Simulation summary

compound; symmetry; theory; G [GPa]; modulus of elasticity [GPa]
CaPd6Ag; P6_3/mmc, #194; DFT-r2SCAN; 33; 90